Ga₉Ho₃Pd₂ in Immm | DFT-r2SCAN | mean Bader basin volume (Ho): 16.5 Å³ | mean Bader basin volume (Pd): 19.6 Å³ | mean Bader basin volume (Ga): 17.7 Å³
Cl₃HLa₂ in C2/m | r²SCAN+rVV10 | electrons per atom (filled shells, La 5d): 1.8 | band centre from the valence band top (filled shells, La 5d): -3.61 eV | electrons per atom (filled shells, La 4f): 0.2 | band centre from the valence band top (filled shells, La 4f): -3.00 eV | electrons per atom (filled shells, H 1s): 1.1 | band centre from the valence band top (filled shells, H 1s): -4.79 eV
C₁₉H₁₅ClN₂O in P1̄ | r²SCAN+rVV10 | mean Bader charge (C): 0.11 e | mean Bader charge (H): 0.07 e | mean Bader charge (O): -1.16 e | mean Bader charge (N): -0.80 e | mean Bader charge (Cl): -0.26 e
K3AtBr2 in P-3m1 | r²SCAN+rVV10 | mean electron mass: 0.35 electron masses
Ba₃CeO₉U₂ in P3m1 | r²SCAN+U | net moment: 0.13 μB per atom
AgAl₄La in C2/m | DFT-r2SCAN | interband ε2 (3 eV): 16 | interband ε2 (5 eV): 5.7
Cl₆CsIn₂Tl₃ in C2/m | r²SCAN+rVV10 | distance to the next valence band: 0.20 eV
Al₄CaLaPd₂ in Amm2 | DFT-r2SCAN | energy of formation: -0.73 eV per atom
Nb4FeRu5 in C2/m | DFT-r2SCAN (remark: metallic, and in good metals electrons carry most of the heat) | bulk over shear modulus: 2.58 | longitudinal sound speed: 5.92 km/s | transverse sound speed: 2.99 km/s | mean sound speed: 3.36 km/s | Debye temperature: 403 K | minimum lattice thermal conductivity: 1.1 W/(m K)
In₂S₂Te₂Zn in C2 | r²SCAN+rVV10 | volume: 28.7 Å³ per atom
Ag₃Cl₈Pt in C222 | r²SCAN+rVV10 | resistivity times mean free path along worst axis: 345 ×10⁻¹⁶ Ω m² | spin polarisation of current: 11 %
EuNaO₄V in Cmcm | DFT-r2SCAN | states at the Fermi level: 0.11 per eV per atom